{"compound": "Si on As's site with added H near the interface of Al2O3 on As-terminated In0.5Ga0.5As(001)", "system": "d = 3.8 Å into In0.5Ga0.5As, interface 1: upper As-term. In0.5Ga0.5As(001)/Al2O3", "method": "DFT (r2SCAN)", "remark": "one site in one model; one charge is only metastable; the passivant doesn't stay bonded at the defect; its depth differs with its charge; the same calculation in HSE06 missed its lab check", "transition level above valence band of In0.5Ga0.5As (0/-1) [eV]": 1.29, "transition level above valence band of In0.5Ga0.5As (0/-2) [eV]": 0.86, "transition level above valence band of In0.5Ga0.5As (-1/-2) [eV]": 0.43}